Calculated properties

compound; functional; remark; bond dissociation enthalpy at 298 K [kJ mol⁻¹]; entropy of reaction at 298 K and 1 bar [J/(mol K)]
gas-phase reaction ZrCl3(NEtMe) → ZrCl2(NEtMe) + Cl; PBE0-D3(BJ); not checked against measurements; 484.8; 132